r²SCAN+rVV10 predicts that a free-standing (011) slab of polar orthorhombic (Pca21) Hf₀.₅Zr₀.₅O₂ with 6 cation layers (polarization along c, alternating Hf and Zr planes, 1×2 supercell, 1 O²⁻ moved from the negative to the positive surface per 75 Å² cell) (remark: not checked against measurements) has a mean bond length of oxygen with 2 cation neighbours on the positively polarised face of 2.02 Å, a mean Bader charge qB of μ_2-O at the surface on the positive side of the polarization of -1.29 e, a mean bond length of oxygen with 3 cation neighbours on the positively polarised face of 2.15 Å and a mean Bader charge qB of μ_3-O at the surface on the positive side of the polarization of -1.31 e.

r²SCAN+rVV10 predicts that a free-standing (111) slab of polar orthorhombic (Pca21) HfO₂ with 4 cation layers (polar along c, both faces bare) (remark: not checked against measurements) has a mean d(M–O_2c) at the P⁻ surface of 1.98 Å, an average Bader charge of 2-fold cation-coordinated oxygen at the negatively polarized surface of -1.25 e, a mean d(M–O_3c) at the P⁻ surface of 2.13 Å, an average Bader charge of 3-fold cation-coordinated oxygen at the negatively polarized surface of -1.33 e, a mean d(M–O_4c) at the P⁻ surface of 2.19 Å and an average Bader charge of 4-fold cation-coordinated oxygen at the negatively polarized surface of -1.33 e.